Simulation summary

r2SCAN+rVV10 run on O2 on Se's site in free-standing monolayer 2H-WSe2 (remark: not checked against measurements) finished: formation energy when neutral (from O2 gas and solid Se) = -2.18 eV
HSE06 run on Nb on Mo's site beside N on S's site in free-standing monolayer 2H-MoS2 (remark: a lower bound, as the guest's own compounds aren't counted; not checked against measurements) finished: formation energy when neutral (Mo-rich, with Nb from bcc Nb and N from N2 gas) = 0.06 eV, formation energy when neutral (S-rich, with Nb from bcc Nb and N from N2 gas) = -1.40 eV
r2SCAN+rVV10 run on Ti_ads on free-standing monolayer penta-PdS2 (remark: not checked against measurements) finished: formation energy when neutral (from hcp Ti) = -1.32 eV
HSE06 run on Al on Hf's site in free-standing monolayer 1T-HfS2 (remark: depends on the cell's size; a lower bound, as the guest's own compounds aren't counted; not checked against measurements) finished: formation energy when neutral (Hf-rich, with Al from fcc Al) = 3.89 eV, formation energy when neutral (S-rich, with Al from fcc Al) = -1.43 eV
rev-vdW-DF2 run on Sn on S's site in free-standing monolayer 2H-WS2 (remark: not checked against measurements) finished: formation energy when neutral (from α-Sn and α-S) = 3.24 eV
rev-vdW-DF2 run on Sb at the Ge site of monolayer GeS in its puckered, phosphorene-type phase (free-standing) (remark: not checked against measurements) finished: formation energy when neutral (from solid Sb and diamond-structure Ge) = 1.13 eV
r2SCAN+rVV10 run on Os on Mo's site in free-standing monolayer 2H-MoTe2 (remark: not checked against measurements) finished: formation energy when neutral (from hcp Os and bcc Mo) = 1.93 eV
HSE06 run on Se-site P in free-standing 1T-ZrSe2 single layer (remark: depends on the cell's size; not checked against measurements) finished: formation energy when neutral (from black P and solid Se) = 2.41 eV